Computed values

Calculations on the (20-21) surface of MgNi3B2 [P6222] (no spin) with r²SCAN yield a surface energy of 2.24 J/m².
Calculations on LaSb3S6 [P21/m] with r2SCAN+D4 yield a binding energy of a hydrogen-like donor of 12.9 meV, an orbital radius of a hydrogen-like donor of 16.2 Å, a binding energy of a hydrogen-like acceptor of 20.9 meV, an orbital radius of a hydrogen-like acceptor of 10.3 Å and a static permittivity that screens a point charge of 36.4.
With r²SCAN, we obtain for the (0001) surface of NiSi3 [R-3m] (no spin) a work function of 5.42 eV.
Calculations on CsNi20N4 [Cmmm] with r²SCAN yield a shear modulus of 30 GPa and a Young's modulus of 78 GPa.
Calculations on nickel(II) aluminate [Fd-3m] with r²SCAN yield a volume of 9.4 Å³ per atom.
Calculations on SrBi12Sc10ZrO36 [P1] with HSE yield a computed band gap of 3.45 eV.
With r2SCAN+rVV10, we obtain for Ge9Se16F4 [I-4] a volume of 25.0 Å³ per atom.
Calculations on a (101)-oriented surface of orthorhombic calcium metastannate with r²SCAN yield a surface energy of 1.44 J/m².
With r²SCAN, we obtain for MnRuOsSn [F-43m] a formation energy of -0.04 eV per atom.
With HSE, we obtain for calcium silicon nitride [P212121] a computed least direct gap of 4.64 eV. In the lab, CaSiN2 (orthorhombic, Pbca) shows an optical gap of 4.16 eV (approximate value, diffuse reflection spectrum).
Calculations on Sr8Ti7GeO24 [Pm-3m] with r²SCAN yield a net magnetic moment of 0.00 μB per atom.
Calculations on Sr2Ge5N8 [Pmn21] with GGA-PBEsol yield a net magnetic moment of 0.00 μB per atom.
Calculations on PbIn15O24 [R-3] with HSE yield a computed band gap of 0.89 eV.
With r²SCAN, we obtain for a (10-11)-oriented surface of BaCuGe [P63/mmc] a surface energy of 0.75 J/m².
Calculations on a (02-21)-oriented surface of lead niobate [R3m] with GGA-PBEsol (remark: perhaps lowered by a distortion) yield a surface energy of 0.68 J/m².
Calculations on (NH4)3CsSn4Cl12 [P1] with r2SCAN+rVV10 yield a net magnetic moment of 0.00 μB per atom.